DFT results

Si lattice sites left vacant at random in MoSi2 in I4/mmm (12.2 defects per 100 lattice sites, i.e. 18% of the Si sublattice) was studied in LDA on PBEsol geometries (remark: the lattice partly rebuilt itself on relaxing; a cell changed shape, which a film might not allow; not fully relaxed), where its Fermi-level DOS per atom equals 0.50 states/(eV atom).

An O atom (bonded to 2 In and 1 Ga; 2.07 Å from the defect) at interstitial H (charge +1; as a hydroxyl; nearest metals In at 2.7 Å, Zn at 2.8 Å, In at 2.8 Å, In at 3.1 Å and In at 3.1 Å) in amorphous InGaZnO4 (cooled at 270 K/ps) was studied in HSE06 on r2SCAN geometries (remark: such values missed their lab check; a learned potential made the glass; includes a lasting rearrangement of the glass), where its electric quadrupole coupling constant C_Q of the O-17 nucleus equals 3.89 MHz.

Within rev-vdW-DF2//r2SCAN+rVV10, the etch step (*Si)2(*SiH)Si(NH2) + HF(g) → (*Si)2SiF(NH2) + *SiH2 (HF breaking the Si-Si dimer bond) on slab of Si(100)-(2×1) with one NH2 and one H bonded to every dimer, NH2 lining one side of the row and H the other (1.18 nm² supercell) (remark: r2SCAN+rVV10 missed its lab check on barriers; a higher saddle may lie on the way) is found to have an E(TS) − E(adsorbed reactants) of 1.62 eV, an energy of the transition state with respect to the infinitely separated reactants of 0.84 eV and a reverse activation barrier of 2.24 eV.

Within B2GP-PLYP-D3(BJ)//ωB97X-D3(BJ), the gas-phase dissociative electron attachment e⁻ + Rh(C5Me5) → Rh⁻ + C5Me5 (remark: not checked against measurements; an atom's spin-orbit lowering may be too small) is found to have an E_th (thermochemical, 0 K) of 2.13 eV.